Task: estimate the r2SCAN result for La2SnSe (I41/amd).
Answer: V/N 32.4 Å^3/atom

Task: estimate the r²SCAN+U result for Fe6Ti4O15 (P-1).
Answer: formation energy -2.40 eV/atom

Q: What does r2SCAN give for GeSi3O8 (P3221)?
A: The V/N is 12.8 Å^3/atom.

Q: What does PBEsol give for CdInPS (R3m) (temperature: 300)?
A: The largest eigenvalue of the κ_l tensor at 300 K (Peierls–Boltzmann equation, DFT-PBEsol) is 18.65 W m⁻¹ K⁻¹, the directionally averaged isotopically pure lattice thermal conductivity κ_lat at 300 K from the Boltzmann transport equation with the PBEsol functional is 18.76 W m⁻¹ K⁻¹, the PBEsol-BTE ratio of four-phonon to total scattering for heat-transporting modes at T = 300 K is 26.0 %, the PBEsol BTE phonon MFP at 50% thermal conductivity accumulation at 300 K is 251.9 nm, the PBEsol lattice thermal conductivity κ_a at T = 300 K from the Peierls–Boltzmann equation is 18.65 W m⁻¹ K⁻¹ and the b-axis lattice thermal conductivity κ_lat at 300 K (PBEsol, phonon BTE) is 18.65 W m⁻¹ K⁻¹.

Q: What does r2SCAN give for SrRh2B2 (Fddd)?
A: The rms Fermi velocity is 4.26 10⁵ m/s, the Drude plasma frequency for E ∥ a is 2.70 eV, the ω_p (E ∥ b) is 2.43 eV and the ω_p (E ∥ c) is 1.69 eV.

Q: What does r2SCAN give for Ir4Cu (R-3m)?
A: The theoretical density is 20.08 g/cm3, the energy above the convex hull of competing phases is 32 meV atom⁻¹, the E_coh is 6.42 eV/atom and the density of states at the Fermi level is 0.84 per eV per atom.

Task: estimate the r²SCAN+U, with HSE06's ε∞ result for V3MoO6 (R3).
Answer: highest phonon frequency at Γ with the non-analytical term correction 697 cm-1

Q: What does r2SCAN give for Al8GeO14 (Pmc21)?
A: The V/N is 11.5 Å^3/atom.

Task: estimate the r2SCAN result for Cu6MnTaTe8 (F-43m).
Answer: volume magnetization μ_0M 0.00 T and magnitude of the spin polarization at the Fermi level 0.00 %

Task: estimate the perturbation theory (r²SCAN) result for Ag2ZnGeTe4 (I-4).
Answer: ε_∞ (AMSET input) 11.8

Task: estimate the r²SCAN+rVV10 result for Ba4N2Cl5(013) (Immm).
Answer: γ_surf 0.44 J/m^2

Q: What does r²SCAN+rVV10 give for SnAsS (P-1)?
A: The formation energy is -0.20 eV/atom.

Task: estimate the Ziman's formula (on r²SCAN's electron-phonon coupling, with PBEsol's spin-orbit correction) result for Zr4Os (I4/m).
Answer: phonon-limited TCR at 300 K (r2SCAN, including any SOC correction) 0.355 % per K

Q: What does linear response in PBEsol give for Sn4P3 (R-3m)?
A: The electron-phonon coupling parameter λ_el-ph is 0.40.

Q: What does phonons alone in r²SCAN, at 300 K give for HfVSi (P4/nmm)?
A: The r2SCAN electron mean free path at 300 K is 11.3 nm.

Task: estimate the r²SCAN, from the optical spectrum result for Y3Hf2N4 (P-3m1).
Answer: Drude plasma energy ħω_p 2.90 eV

Q: What does r2SCAN give for MgZr2O5 (Cmcm)?
A: The shear modulus μ is 63 GPa and the Young's modulus E is 166 GPa.

Task: estimate the r2SCAN result for SmCoGe (Pnma) (remark: 4f moments left out).
Answer: maximum magnetic moment on an individual atom 1.46 μB, volume magnetization μ_0M 0.00 T, magnitude of the spin polarization at the Fermi level 0.00 % and energy change from FM to the most stable non-FM ordering -67 meV per magnetic atom

Q: What does r2SCAN give for Rb2LaNb2O7 (Cmcm)?
A: The Drude plasma frequency for E ∥ a is 0.05 eV, the ω_p (E ∥ b) is 2.87 eV and the ω_p (E ∥ c) is 2.94 eV.

Q: What does r2SCAN give for Cu2BeSnTe4 (I-4)?
A: The theoretical bandgap is 0.25 eV.

Q: What does r2SCAN give for ordered Mg0.75Cd0.25O (Pm-3m)?
A: The shear modulus μ is 96 GPa and the Young's modulus E is 240 GPa.

Q: What does HSE06 give for Mg3SeS2 (P-3m1)?
A: The theoretical smallest valence-to-conduction band separation at the same k-point is 3.90 eV.

Q: What does r²SCAN, from the Fermi surface give for K2SnSb (Pbcm)?
A: The mean plasma energy ħω_p is 2.17 eV.

Task: estimate the Boltzmann equation in the hybrid HSE06 result for cubic spinel ZnIn2O4.
Answer: wave-like tunneling fraction of κ_L at 300 K from the Boltzmann transport equation with HSE06 2.57 %, κ_L,max/κ_L,min at 300 K (HSE06, BTE) 1.00, κ_L along the lowest-κ direction at 300 K (HSE06, BTE) 17.13 W m⁻¹ K⁻¹, HSE06-BTE average phonon linewidth normalized by frequency at 300 K 1.61 %, direction-averaged lattice thermal conductivity κ_lat at 300 K from the HSE06 phonon BTE 17.13 W m⁻¹ K⁻¹ and average lattice thermal conductivity at 300 K for a grain size of 20 nm (HSE06) 4.08 W m⁻¹ K⁻¹

Q: What does r2SCAN give for Cr2TcS4 (C2/m)?
A: The compression modulus is 97 GPa.

Q: What does Boltzmann equation in PET-MAD, on a structure that the potential relaxed and DFT didn't give for Mg2TaN3 (Cmc21) (temperature: 300)?
A: The ratio of coherences' conductivity κ_C to total lattice thermal conductivity at 300 K (Boltzmann equation, machine-learned force field) is 0.51 %, the proportion of heat-carrying phonon scattering due to 4-phonon interactions at 300 K (Peierls-Boltzmann equation, machine-learning force field) is 2.4 %, the phonon MFP at 50% of cumulative κ_L at 300 K from the Boltzmann transport equation with an MLIP is 192.9 nm, the MLIP lattice thermal conductivity in the a direction at 300 K from the phonon BTE is 29.91 W m⁻¹ K⁻¹, the κ_L along b at 300 K (BTE, MLIP) is 32.69 W m⁻¹ K⁻¹ and the κ_ph ∥ c (300 K, BTE, ML potential) is 37.75 W m⁻¹ K⁻¹.

Q: What does r2SCAN give for BaMg5Au3(112) (Cmcm)?
A: The γ_surf is 0.78 J/m^2.

Q: What does r2SCAN give for Ti2NbO6 (P42/mnm)?
A: The rms Fermi velocity is 2.96 10⁵ m/s, the Drude plasma frequency for E ∥ a is 2.52 eV, the ω_p (E ∥ b) is 2.52 eV and the ω_p (E ∥ c) is 2.81 eV.

Q: What does HSE06, with r²SCAN's spin-orbit correction give for Ba3B2N4 (P212121) (wavelength: 355, thickness: 2000, diameter: 50, bias: 3, gap: HSE06, bands: semilocal, hole mobility: 3) (remark: with an input set by hand)?
A: The theoretical band gap energy E_g of the photodiode material is 3.56 eV.

Q: What does r²SCAN+rVV10 give for Mn2Pd6Cu (P42/mnm)?
A: The formation energy is -0.34 eV/atom.

Task: estimate the r2SCAN result for Ho2RuZn3 (R-3m).
Answer: V/N 17.7 Å^3/atom

Q: What does HSE06 give for Mg2ZnTe3 (Cc)?
A: The BTE-calculated a-axis lattice thermal conductivity κ_L at T = 300 K at the HSE06 level is 11.02 W m⁻¹ K⁻¹, the b-axis lattice thermal conductivity at 300 K (HSE06, phonon BTE) is 10.19 W m⁻¹ K⁻¹, the lattice thermal cond. κ_latt ∥ c (T = 300 K, HSE06, Boltzmann eq.) is 11.13 W m⁻¹ K⁻¹, the MFP below which phonons contribute 50% of κ_lat at 300 K (HSE06, BTE) is 256.7 nm, the HSE06-BTE average κ_lat at 300 K with no isotope scattering is 10.99 W m⁻¹ K⁻¹ and the proportion of heat-carrying phonon scattering due to 4-phonon interactions at 300 K (Peierls-Boltzmann equation, HSE06 hybrid functional) is 16.4 %.